Computed values

compound  space group  system  functional  remark  lanthanum-139 principal hyperfine constant closest to zero [MHz]  intermediate-magnitude principal value of the HFC tensor A(¹³⁹La) [MHz]  largest-magnitude principal value of the ¹³⁹La hyperfine tensor [MHz]
hexagonal La2O3  P-3m1  Y on La's site, charge -1, spin 1/2, about Cs symmetry, nucleus: La with 7 O at 2.30 to 2.76 Å, 6.74 Å from the atom with the most spin  DFT-HSE06  hardly checked against measurements for such a metal; the defect's images may have set the spin's place; the orbital term is left out, and may be large; the isotropic part lacks core polarization  16.2  16.7  17.2